First-principles data

Nb on the Si site in zinc blende SiGe (an ordered alloy, charge -1, spin 1, about Td symmetry, nucleus: Nb with 4 Ge at 2.53 Å, part of the defect and with the most spin) was studied in DFT-HSE06, where its net spin within the atom's Voronoi cell equals 1.610 electrons, its site-projected net spin of s character (PAW sphere) equals 0.016 electrons, its p-orbital spin population in the atom's PAW sphere equals 0.005 electrons and its d-projected spin magnetization within the atom's PAW sphere equals 1.267 electrons.

C on the O site adjacent to Y on the Zr site in HZO in Pc, #7 (polar orthorhombic phase, Hf and Zr in alternate (001) planes, charge 0, spin 1/2, on the O site with 2 Hf and 1 Zr at a mean 2.11 Å, about C1 symmetry, nucleus: Hf with 6 O at 2.05 to 2.24 Å and 1 C at 2.17 Å, 2.17 Å from the atom with the most spin) was studied in DD-PBE0 on HSE06 geometries (remark: this charge is never the stable one), where its net spin within the atom's Voronoi cell equals -0.007 electrons.

Within DFT-HSE06, Te on the O site in baddeleyite-type hafnium oxide (charge -1, spin 1/2, on the O site with 3 Hf at a mean 2.08 Å, about C1 symmetry, nucleus: Hf with 7 O at 2.05 to 2.24 Å, 3.45 Å from the atom with the most spin) is found to have a net spin within the atom's Voronoi cell of 0.011 electrons and a d-projected spin magnetization within the atom's PAW sphere of 0.010 electrons.

Within PBEsol on HSE06 geometries, Pt in an interstitial position in gallium nitride (charge +1, spin 1/2, about C1 symmetry, nucleus: Ga with 4 N at 1.92 to 1.98 Å and 1 Pt at 2.65 Å, 2.65 Å from the atom with the most spin) is found to have a net spin within the atom's Voronoi cell of 0.001 electrons.

Os on the Ga site in β-gallium oxide (charge +2, spin 3/2, on the Ga site with 6 O at a mean 2.00 Å, about Cs symmetry, nucleus: Ga with 6 O at 1.90 to 2.19 Å, 3.14 Å from the atom with the most spin, mean of 2 alike) was studied in PBEsol on HSE06 geometries, where its net spin within the atom's Voronoi cell equals 0.014 electrons.

Within r2SCAN on HSE06 geometries, Ag on the Si site in 3C-silicon carbide (3C polytype, charge -1, spin 1, about C3v symmetry, nucleus: C with 3 Si at 1.82 to 1.84 Å and 1 Ag at 2.15 Å, with the most spin, mean of 3 alike) is found to have a net spin within the atom's Voronoi cell of 0.365 electrons.

Cd on Sn's site in rutile SnO2 in P42/mnm (charge -1, spin 1/2, about C2h symmetry, nucleus: Sn with 6 O at 2.06 to 2.07 Å, 4.21 Å from the atom with the most spin, mean of 4 alike) was studied in DD-PBE0 on HSE06 geometries, where its net spin within the atom's Voronoi cell equals 0.000 electrons.

Sr on the Zr site in monoclinic zirconia in P2$_1$/c, #14 (charge -1, spin 1/2, about C1 symmetry, nucleus: Zr with 7 O at 2.03 to 2.32 Å, 3.92 Å from the atom with the most spin) was studied in PBEsol on HSE06 geometries (remark: this charge is never the stable one), where its net spin within the atom's Voronoi cell equals 0.008 electrons.

Ni on Si's site in Si2N2O in Cmc21 (charge 0, spin 2, about C1 symmetry, nucleus: Ni with 1 O at 1.77 Å and 3 N at 1.84 to 1.90 Å, part of the defect and with the most spin) was studied in DFT-HSE06, where its net spin within the atom's Voronoi cell equals 2.040 electrons, its site-projected net spin of s character (PAW sphere) equals -0.002 electrons, its p-orbital spin population in the atom's PAW sphere equals 0.040 electrons and its d-projected spin magnetization within the atom's PAW sphere equals 1.944 electrons.

Within DFT-HSE06, F on the O site adjacent to Zr on the Al site in α-alumina in R-3c, #167 (charge -1, spin 1/2, about C1 symmetry, nucleus: F with 1 Al at 1.73 Å and 1 Zr at 2.11 Å, part of the defect, 2.11 Å from the atom with the most spin) is found to have a net spin within the atom's Voronoi cell of 0.063 electrons and a p-orbital spin population in the atom's PAW sphere of 0.021 electrons.

Hf on the Si site adjacent to P on the Si site in alpha-quartz silica (charge 0, spin 1/2, about C1 symmetry, nucleus: Hf with 5 O at 1.91 to 2.82 Å, part of the defect, 3.17 Å from the atom with the most spin) was studied in PBEsol on HSE06 geometries (remark: this charge is never the stable one), where its net spin within the atom's Voronoi cell equals 0.003 electrons.

Within DD-PBE0 on HSE06 geometries, Si on the Ga site adjacent to the P vacancy in gallium phosphide (charge +1, spin 1/2, about Cs symmetry, nucleus: P with 4 Ga at 2.35 to 2.38 Å, 5.89 Å from the atom with the most spin, mean of 2 alike) (remark: this charge is never the stable one) is found to have a net spin within the atom's Voronoi cell of 0.042 electrons.